Computed values

compound, space group, case, theory, density of states within about 0.4 eV of the Fermi level [states/eV per atom]
rhombohedral Bi₄AuPd₂, "R3̄m, #166", "neutral Pd-on-Au antisite, 28-atom cell", GGA-PBEsol, 0.453
orthorhombic ordered CrW₀.₅Mo₀.₅C₂, "Pmm2, #25", "Co incorporated on the Cr sublattice (site 2 of 2), 1 in 8", GGA-PBEsol, 0.341
orthorhombic RhHfSi, "Pnma, #62", "neutral Hf monovacancy, 24-atom cell", HSE, 0.430
Cr3Si-type AlNb₃, -, "Be incorporated on the Al sublattice, 1 in 8", r²SCAN, 1.175